Computed values

## CuBi2S3F (space group P21/m), under uniaxial strain of +2% in the [010] direction, other dimensions fixed
HSE06 results
theoretical E_g: 0.7 eV

## CuAgHgSiSe2Te2 (space group C2)
PBEsol results
V/N: 26 Å3/atom

## PbSnHgTe3 (space group Imm2)
HSE06 results
remark: doubtful: it includes the strain energy of another functional's geometry
formation energy from the elements: -0.2 eV/atom

## InSbSe2 (space group R-3m)
PBEsol results
Voigt–Reuss–Hill shear modulus: 22.36 GPa
E_Hill: 57.77 GPa
C11: 81.24 GPa
C12: 27.02 GPa
C13: 38.24 GPa
C33: 51.85 GPa

## NiPdSn2S6 (space group Cm)
r2SCAN+rVV10 results
calculated density: 4.350 g/cm³
mean nearest-neighbour distance: 2.328 Å
lattice parameter a: 14.73 Å
lattice parameter b: 3.517 Å
cell parameter along the c axis: 9.177 Å
β angle of the conventional unit cell: 107.2 °

## Hf6NiGa2 (space group P-62m)
PBEsol results
formation energy from the elements: -0.4 eV/atom

## Mn5Co (space group P-62m)
r2SCAN+rVV10 results
theoretical E_g: 0.0 eV

## Ba2YFe3O8 (space group P4/mmm)
HSE06 results
net magnetization: 1.1 μB per atom

## YLu2Ag3 (space group P4/mmm)
mBEEF results
electronic DOS in a window of about ±0.2 eV centered on the Fermi energy: 0.533 states/eV per atom

## ordered Mo0.5W0.5N (space group P-6m2)
PBEsol results
theoretical E_g: 0.0 eV

## AuGaSe2 (space group Ibam)
mTASK results
theoretical E_g: 1.6 eV

## Nb4P5 (space group I4/m), under biaxial strain of -1% in the (001) plane
PBEsol results
electronic DOS in a window of about ±0.2 eV centered on the Fermi energy: 0.562 states/eV per atom
elastic strain energy: 4.357 meV/atom
mean biaxial stress (tension positive): -3.796 GPa

## GaAl2N2As (space group P3m1), (10-10) plane strained biaxially by +1.5%, remaining dimensions unchanged
HSE06 results
electronic DOS in a window of about ±0.4 eV centered on the Fermi energy: 0.083 states/eV per atom

## SnZnSSe (space group Pmmn)
PET-OMat-S (machine-learned potential) results
remark: without LO-TO splitting
highest phonon wavenumber at q = 0 (without LO–TO splitting): 233 cm^-1

## SrMgAg2In2 (space group P-3m1), (0001) plane strained biaxially by +1%, remaining dimensions unchanged
HSE12s results
electronic DOS in a window of about ±0.2 eV centered on the Fermi energy: 0.391 states/eV per atom
mean biaxial stress (tension positive): 1.329 GPa

## VGaF3 (space group Pm-3m), under biaxial strain of +1% in the (001) plane
SevenNet-0 (machine-learned potential) results
V/N: 15 Å3/atom

## Lu2ScNbO7 (space group Cm), at the lattice parameters of Lu2AlNbO7
r2SCAN results
direction-averaged hole mass m_h (harmonic mean): 2.102 m₀

## AgAuCu2In8 (space group I4/mmm)
MS-PBEl results
V/N: 22 Å3/atom

## Pt7Ir (space group Fm-3m)
r2SCAN results
electronic DOS in a window of about ±0.4 eV centered on the Fermi energy: 1.388 states/eV per atom

## HfCoNiSi2 (space group Cccm)
r2SCAN results
lattice parameter a: 5.209 Å
lattice parameter b: 9.646 Å
cell parameter along the c axis: 5.236 Å
calculated density: 8.893 g/cm³
mean nearest-neighbour distance: 2.351 Å
shortest Ni nearest-neighbour distance: 2.246 Å

## Y2Fe2CGe2 (space group C2/m)
MACE-MPA-0 (machine-learned potential) results
V/N: 16 Å3/atom

## InNiF6 (space group R-3), spins alternating (10-10) planes
PBEsol results
largest atomic spin magnetic moment: 0.789 Bohr magnetons
total energy minus that of the run with ferromagnetic starting moments: 9.10 meV per Ni atom

## Ba2HfSnS6 (space group Pmn21)
SevenNet-l3i5 (machine-learned potential) results
formation energy from the elements: -1.5 eV/atom

## Y2Zn2Cd (space group P4/mbm)
HSE06 results
V/N: 23 Å3/atom